Computed values

| crystal | space group | case | functional | remark | substitution energy [eV] |
|---|---|---|---|---|---|
| ZnGa$_{2}$O$_{4}$ | I4$_{1}$/amd | $\mathrm{Sb_{Zn}}$, 1 out of 4 | SevenNet-0 (machine-learned potential) | - | 3.07 |
| Ge3Si | P-4m2 | Ga substituting for Ge (next to 4 Ge), 1 in 24 | GGA-PBE | doubtful | 0.10 |
| rock-salt NaBr | - | $\mathrm{Te_{Br}}$, 1 out of 16 | PET-OMat-S (machine-learned potential) | - | 3.00 |
| NaFeO$_{2}$ | C2/m | $\mathrm{Ca_{Na}}$, 1 out of 8 | r²SCAN | doubtful: it includes the strain energy of another functional's geometry | -2.15 |
| NaLiNb$_{2}$O$_{6}$ | R3 | $\mathrm{Ba_{Na}}$, 1 out of 4 | GGA-PBEsol | doubtful | -0.97 |
| MoSeTe | P-6m2 | Sb substituting for Mo (next to 6 Se), 1 in 8 | rev-vdW-DF2 | - | 3.38 |
| BaPtSi$_{3}$ | I4mm | $\mathrm{Sr_{Ba}}$, 1 out of 5 | r²SCAN | - | -0.20 |
| Ta2Nb3N5 | P-6m2 | Hf substituting for Ta, 1 in 8 | r²SCAN | doubtful | -0.14 |